First-principles data

DFT (r2SCAN) predicts that Al solute at the (21-31) twin boundary in hexagonal close-packed Ru (one solute atom per 0.93 nm²) (remark: only its sign was checked against measurements; the host has moments that may be an artifact) has a solute-induced change in the work of separation per solute atom in the Rice-Wang model, lowest-energy site on either fracture surface (negative = embrittling) of -0.88 eV and a ΔW<sub>sep</sub> (solute at its lowest-energy fracture-surface site) of -0.15 J/m2.

B3LYP-D4/C-PCM with no outer waters predicts that [Sb(H<sub>2</sub>SiO<sub>4</sub>)(OH)<sub>2</sub>(H<sub>2</sub>O)]− in water (seesaw, singlet, ligand bound by 1 O, protonated at O ×2; ligand, in any protonation state: silicate) has a d(Sb–O_ligand) of 2.001 angstrom, a minimum Sb–OH bond distance of 2.024 angstrom, a longest Sb–OH bond length of 2.047 angstrom and a Sb–O<sub>w</sub> bond distance of 2.696 angstrom.

ωB97M-V//r2SCAN+rVV10 predicts that the reaction GeH4(g) + H* → GeH3* + H2(g) (exchange with a surface group; the molecule's Ge atom gives one of its own H atoms to the leaving group, and takes the surface's) at a surface Ge atom on Ge(110) surface with H termination (1.36 nm² cell) (remark: not checked against measurements; the saddle covers only part of the step) has a transition-state energy relative to the adsorbed state of 2.24 eV, a transition-state energy relative to the separated reactants of 2.06 eV, an activation energy of the reverse reaction starting from the adsorbed products of 2.45 eV and an overall kinetic barrier for reaction and desorption (largest cumulative climb between any state and a later one) of 2.24 eV.

optB88-vdW//r2SCAN+rVV10 predicts that the reaction Hf(NMe2)4 → HfC8H24N4(H)* (in which the surface's O-H bond parts, with what it took from the surface in brackets; Hf(NMe2)4 = tetrakis(dimethylamido)hafnium) at a full inhibitor layer of (dimethylamino)trimethylsilane (bound by SiMe3(NMe2) + H* → SiC3H9* + C2H7N; 2.5 per nm²), less one molecule per cell, on amorphous HfO<sub>2</sub> with 6.7×10¹⁴ OH/cm² (1.19 nm² cell) (remark: not checked against measurements; one patch of a glass that a learned potential made) has a reaction energy to the adsorbed products, relative to the separated reactants of -1.70 eV.

binary-encounter-Bethe (BEB) theory on Hartree-Fock orbitals with an ωB97M-V threshold gives gaseous [GaBr3]2 (name: gallium tribromide dimer) (remark: not checked against measurements) a total electron ionization cross section at 100 eV of 25.1 Å², a total electron ionization cross section at 200 eV of 19.3 Å², a total electron ionization cross section at 500 eV of 11.3 Å² and a total electron ionization cross section at 1000 eV of 6.94 Å².

DFT (LDA) gives perovskite SrTiO3 with 1 Ba for Sr in 4 formula units ((001) film at +1% biaxial strain, space group Pm, pseudocubic axes a ≤ b, single domain at 0 K and fixed strain) (remark: the same calculation in r2SCAN+rVV10 missed its lab check; for one orientation of the dopants; the cell is polar, so this may be a frozen ferroelectric's response; omits the quantum motion that keeps real SrTiO3 non-polar) a mean static dielectric constant ε<sub>0</sub> of 135, a static out-of-plane permittivity of 176, a static ε<sub>r</sub> (E ∥ a) of 111, a static dielectric tensor component ε<sub>bb</sub> of 118 and a static relative permittivity along the c axis of 176.

ωB97M-V//PBE0-D3(BJ) gives the gas-phase reaction [InCl2(NEt2)]2 → 2 InCl2(NEt2) (remark: not checked against measurements) a heat of dissociation at 298 K of 258.7 kJ mol⁻¹, a Gibbs energy change on reaction at 298 K and 1 bar of 184 kJ mol⁻¹, a Gibbs energy change on reaction at 500 K and 1 bar of 134 kJ mol⁻¹ and a Gibbs energy change on reaction at 700 K and 1 bar of 86 kJ mol⁻¹.

r2SCAN+rVV10 gives a C atom (in CO; bonded to O, and to Al of the surface) of the adsorbed product of the step Ru(dmbd)(CO)3 → Ru(dmbd)(CO)2* + CO* (dmbd = 2,3-dimethylbutadiene) on Al(111) (clean surface) (coverage 0.91 per nm²) (remark: the product may have lower forms) a C–O bond length of 1.15 angstrom, a bond length between adsorbate C and surface Al of 2.00 angstrom and a vertical offset Δz from the highest non-H atom of the pre-adsorption surface of 2.0 angstrom.

r2SCAN ΔSCF on r2SCAN+rVV10 geometries gives a Ru atom (bonded to 4 O, and to Rh of the surface) of intact adsorbed RuO4 on bare Rh(111) (coverage 1.01 per nm²) (remark: its lab check passed, but had no case like this; partly dissociated, with a bond stretched by over 18%; its calibration, in a metal, may not carry over; at best metastable, as a reacted form is lower; less sure for a transition metal in a compound) a Ru 3d5/2 BE (vs. E<sub>F</sub>, one-point calibration to experiment) of 281.80 eV.

B2GP-PLYP-D3(BJ)//ωB97X-D3(BJ) predicts that the gas-phase dissociative ionization e⁻ + WOCl4(NHMe2) → WOCl4⁺ + HNMe2 + 2 e⁻ (remark: not checked against measurements) has a thermochemical reaction threshold ΔE(0 K) of 11.49 eV.

optB88-vdW//rev-vdW-DF2 predicts that N2H4 adsorbed on Mo(110) (remark: the same calculation in rev-vdW-DF2 missed its lab check) has an E<sub>ads</sub> (negative if bound) of -1.71 eV and a formation energy with NH<sub>3</sub>(g) and H<sub>2</sub>(g) as reference states of 0.17 eV.

DFT (r2SCAN) gives B at the Ir(111)/TaN(0001) coincidence interface with Ta-terminated WC-type TaN (most stable interstitial site, one solute atom per 1.02 nm², matched at 16:13 surface cells, rotated by 13.9°, TaN strained by 2.7% and 2.7%) (remark: not checked against measurements; an idealized interface, with no sites tried inside the TaN) a segregation energy relative to an interstitial site in bulk Ir (negative = favorable segregation) of -1.01 eV.

r2SCAN on r2SCAN+rVV10 geometries predicts that an O atom (in C2H3O2; bonded to C, and to Si of the surface) of reacted acetic acid (split into C2H3O2 (on Si) and H (on O)) on dried non-crystalline SiO<sub>2</sub> with strained, surface-exposed Si and free OH at an areal density of 1.4 nm⁻² (coverage 0.69 per nm²) (remark: one small patch, and a learned potential made the glass; the surface is metastable, as it has a lower form; other products may be lower) has a net Bader charge of the oxygen atom in the ground state of -1.38 e, a Q<sub>Bader</sub> of O (final state, incl. core-hole charge) of -0.78 e and a gain in QTAIM electron population of the adsorbate due to the core hole (exaggerates the charge transfer) of 0.14.

rev-vdW-DF2 gives the surface reaction NH<sub>3</sub>* + F* ⟶ NH<sub>2</sub>* + HF* on the W(110) slab (remark: this method missed its lab check; a lower minimum lies just before the saddle) a reaction barrier referenced to the separately adsorbed reactants of 1.03 eV.

DFT (r2SCAN) gives Sc-substituted wurtzite GaN (50% of all cation sites) with substitution limited to every second c-plane cation layer (stress-free, Ga24Sc24N48 cell, single domain) (remark: the same calculation in r2SCAN+rVV10 missed its lab check) a piezoelectric strain coefficient d<sub>33</sub> of 12.9 pm/V, a piezoelectric strain coefficient d<sub>31</sub> of -4.9 pm/V, a piezoelectric strain coefficient d<sub>15</sub> of -4.8 pm/V and a d<sub>33</sub>,f of a substrate-clamped film along the c axis of 7.25 pm/V.

r2SCAN with semicore states predicts that a Zn atom (bonded to 4 O at 1.90 to 2.23 Å) in amorphous In-Ga-Zn oxide (In:Ga:Zn = 2:1:2) (defect-free, quenched sample 1) (remark: such values missed their lab check; a learned potential made the glass) has a ⁶⁷Zn quadrupole coupling constant (C_Q) of 36.1 MHz.

detailed balance with unit sticking on RPBE//rev-vdW-DF2 predicts that CuO adsorbed on Cu(111) (remark: the same calculation in rev-vdW-DF2 missed its lab check on binding energies) has a common logarithm of the desorption rate coefficient k<sub>des</sub> in s⁻¹ at 200 °C of -16.0, a common logarithm of the desorption rate coefficient k<sub>des</sub> in s⁻¹ at 300 °C of -10.3 and a common logarithm of the desorption rate coefficient k<sub>des</sub> in s⁻¹ at 400 °C of -6.4.

DFT-PBEsol gives a Si<sub>In</sub> center in zinc-blende indium arsenide (F-43m, cubic) (charge +1) a d_Si–As (4 nearest As) of 2.43 angstrom.

LC-ωPBE + transition-state theory with a kT/h prefactor gives a Si dangling bond (backed by three Si, a centre of the Pb family) near the interface of interface between SiO<sub>2</sub> and Si(110) (0.9 Å into the Si from interface 1, total charge 0, reaction: Si• + H2O → Si-OH + H) (remark: one path at one site in one model; the bonds that change differ from those named; the released atom ends up bonded, not free; not checked against measurements) a log10 k<sub>r</sub> (s⁻¹, ZPE-corrected, T = 125 °C) of -0.3 and a log10 k<sub>r</sub> (s⁻¹, ZPE-corrected, T = 400 °C) of 5.3.

r2SCAN+rVV10 predicts that Zn/Ti co-doped zinc-blende AlN (12.5% Zn and 12.5% Ti, as fractions of cation sites) (stress-free, one quasi-random Al36Zn6Ti6N48 cell) (remark: not checked against measurements) has a relative energy with respect to the wurtzite phase of 12.4 meV per formula unit.

RPBE//rev-vdW-DF2 gives CH<sub>3</sub>CH(CH<sub>2</sub>)CH<sub>3</sub>* on Al/Rh-terminated RhAl(110) (1.01 nm² cell) (remark: not checked against measurements; a forced packing, past saturation) an adlayer formation energy per adsorbate at 6.9/nm², with gaseous CH<sub>4</sub> and H<sub>2</sub> as reference states of 5.79 eV.

ωB97M-V//ωB97X-D3(BJ) predicts that gaseous S(NH2)2 (name: diamidosulfur) has an energy change on structural relaxation of the cation after vertical ionization of -1.07 eV.

rev-vdW-DF2 gives SiCl2N(C(CH3)(NCH(CH3)2))(CH(CH3)2) adsorbed on Ni-terminated δ-Ni2Si(100) (axes b < a < c) a shortest N–Ni bond length between adsorbate and surface of 2.01 angstrom, a shortest Si–Ni bond length between adsorbate and surface of 2.23 angstrom, a shortest Si(adsorbate)–Si(surface) bond length of 2.92 angstrom, a shortest Cl–Ni bond length between adsorbate and surface of 2.28 angstrom, a longest carbon-carbon bond length in the adsorbate of 1.54 angstrom and a longest carbon-nitrogen bond length in the adsorbate of 1.50 angstrom.

LAK on r2SCAN geometries predicts that an O atom (bonded to 2 In and 1 Zn at 1.91 to 2.12 Å) in amorphous multicomponent oxide with In, Ga and Zn cations in a mole ratio of 3:1:2 (defect-free, quenched sample 3) (remark: such values missed their lab check; a learned potential made the glass; the sign means little, as η is near 1) has a ¹⁷O quadrupolar coupling constant C_Q of -2.84 MHz.